{"compound": "Sr2Ir", "space_group": "I4/mcm", "method": "PBEsol", "B_0 [GPa]": 45}